First-principles data

| Crystal | Space group | Case | Method | Remark | Result |
|---|---|---|---|---|---|
| SiBrCH3 adspecies on the Si termination of tetragonal WSi2(112) | - | - | r2SCAN+rVV10//rev-vdW-DF2 | the same calculation in rev-vdW-DF2 missed its lab check | ΔE_form (ref. CH4(g), SiH4(g), HBr(g), H2(g)) -1.58 eV |
| reaction Ir(Me-amd)* + O* → Ir(CH3NC(CH3)NCH2)* + OH* on Ir(111) | - | Me-amd: N,N'-dimethylacetamidinate | rev-vdW-DF2 | this method puts whole depositions too far uphill | reaction energy with each species adsorbed separately 0.04 eV |
| α-cristobalite SiO2(101) surface with 4.9 single silanol groups per nm² | - | C atom (in C6H17HfN2O; bonded to 3 H and N; 3.9 Å above the adsorbate-free surface's top heavy atom) of the adsorbed product of the step O-Hf(NEtMe)3* + H2O → O-Hf(NEtMe)2(OH)* + HNEtMe (earlier: Hf(NEtMe)4 binds at O-H and loses NEtMe as HNEtMe), adsorbed at an areal density of 0.61/nm² | PBEsol ΔSCF on r2SCAN+rVV10 geometries | its lab check passed, but had no case like this; the product may have lower forms | C 1s core-electron binding energy (CEBE) from the adsorbate-free substrate's vacuum level on a scale anchored to one measured line 290.60 eV |
| GaAs | F-43m | As vacancy at the antiphase boundary on (110), laterally displaced from the ideal structure, net charge +1 e (e > 0) | HSE06 on r2SCAN geometries (VASP) | not checked against measurements; the reference site may not be converged | ΔE_seg (site adjacent to the fault plane, nearest position, negative = segregation favored) -0.978 eV |